Q: What does rev-vdW-DF2//r2SCAN+rVV10 give for bis(cyclopentadienyl)dihydridomolybdenum adsorbed on a full inhibitor layer of aniline (bound by aniline → C6H6N* + ½ H2; 2.0 per nm²) on bare tungsten(110) (1.48 nm² cell) (remark: not checked against measurements)?
A: The adsorption energy for molecular (undissociated) adsorption, negative if favourable is -1.09 eV.

Task: estimate the rev-vdW-DF2//r2SCAN+rVV10 result for tetrakis(dimethylamido)hafnium adsorbed on a full inhibitor layer of 1,2,4-triazole (bound by triazole → C2H3N3*; 3.8 per nm²) on bare Ru(0001) (1.57 nm² cell) (remark: not checked against measurements).
Answer: adsorption energy for molecular (undissociated) adsorption, negative if favourable -0.76 eV

Q: What does rev-vdW-DF2//r2SCAN+rVV10 give for MoO2Br2 adsorbed on a full inhibitor layer of bis(dimethylamino)dimethylsilane (bound by SiMe2(NMe2)2 + H* → SiC4H12N* + C2H7N; 1.8 per nm²) on amorphous Al2O3 with 7.2 OH per nm² (1.11 nm² cell) (remark: not checked against measurements; includes a rearrangement of the surface; one patch of a glass that a learned potential made; the slab has a lower form)?
A: The adsorption energy for molecular (undissociated) adsorption, negative if favourable is -1.03 eV.

Task: estimate the rev-vdW-DF2//r2SCAN+rVV10 result for butanethiol adsorbed on amorphous Si3N4 with 4.3 NH2 and 4.3 NH per nm² (1.16 nm² cell) (remark: not checked against measurements; one patch of a glass that a learned potential made; the slab has a lower form).
Answer: adsorption energy for molecular (undissociated) adsorption, negative if favourable -0.71 eV

Task: estimate the rev-vdW-DF2//r2SCAN+rVV10 result for MoCl5 adsorbed on a full inhibitor layer of methanethiol (bound by MeSH → CH3S* + ½ H2; 7.8 per nm²) on bare Mo(110) (1.54 nm² cell) (remark: not checked against measurements; the adsorbed precursor is ionized, so this holds only at about one per cell).
Answer: adsorption energy for molecular (undissociated) adsorption, negative if favourable -2.05 eV

Task: estimate the rev-vdW-DF2//r2SCAN+rVV10 result for dichlorobis(cyclopentadienyl)hafnium adsorbed on amorphous TiO2 with 4.1 OH per nm² (1.46 nm² cell) (remark: not checked against measurements; one patch of a glass that a learned potential made).
Answer: adsorption energy for molecular (undissociated) adsorption, negative if favourable -1.18 eV

Q: What does RPBE//r2SCAN+rVV10 give for tetrakis(dimethylamido)hafnium adsorbed on bare platinum(111) (1.07 nm² cell) (remark: not checked against measurements; its electronic state is in doubt)?
A: The adsorption energy for molecular (undissociated) adsorption, negative if favourable is -0.19 eV.

Task: estimate the optB88-vdW//r2SCAN+rVV10 result for H2 adsorbed on amorphous SiO2 with 4.1 OH per nm², carrying the product of O-H* + RuCpEt(CO)2 → O-Ru(C5H5)(CO)2* + C2H6 (1.45 nm² cell) (remark: not checked against measurements; one patch of a glass that a learned potential made; the precursor's own reaction is doubtful; the slab has a lower form).
Answer: adsorption energy for molecular (undissociated) adsorption, negative if favourable -0.11 eV

Task: estimate the optB88-vdW//r2SCAN+rVV10 result for trimethylindium adsorbed on OH-terminated amorphous HfO2 (6.7 OH nm⁻²) (1.19 nm² cell) (remark: not checked against measurements; one patch of a glass that a learned potential made).
Answer: adsorption energy for molecular (undissociated) adsorption, negative if favourable -1.16 eV

Task: estimate the optB88-vdW//r2SCAN+rVV10 result for (2,4-dimethylpentadienyl)(ethylcyclopentadienyl)ruthenium adsorbed on bare copper(111) (0.88 nm² cell) (remark: not checked against measurements; crowded by its periodic images).
Answer: adsorption energy for molecular (undissociated) adsorption, negative if favourable -1.16 eV

Q: What does r2SCAN+rVV10 give for PCl3 adsorbed on p(2×2) asymmetric-dimer structure of clean Si(100) (1.18 nm² cell)?
A: The adsorption energy for molecular (undissociated) adsorption, negative if favourable is -1.09 eV.

Task: estimate the ωB97M-V//r2SCAN+rVV10 result for Hf(NO3)4 adsorbed on (3 NH2 + 1 NH3) per 4 top Al atoms on AlN(0001) (1.00 nm² cell) (remark: not checked against measurements; the adsorbed molecule has a nearly broken bond; the polar slab has an unscreened field).
Answer: adsorption energy for molecular (undissociated) adsorption, negative if favourable -1.03 eV